DFT results

r2SCAN run on h-BN, C–B defect pair (C_N–B_N), experimental lattice constants, q = +3 finished: QTAIM charge of a single B atom 0.9 Å away from the defect centre = 2.04 e, QTAIM charge of a single B atom 1.4 Å away from the defect centre = 2.04 e, QTAIM charge of a single N atom 1.8 Å away from the defect centre = -2.27 e, QTAIM charge of a single B atom 2.2 Å away from the defect centre = 2.15 e, QTAIM charge of a single N atom 2.2 Å away from the defect centre = -2.25 e, QTAIM charge of a single B atom 2.3 Å away from the defect centre = 1.60 e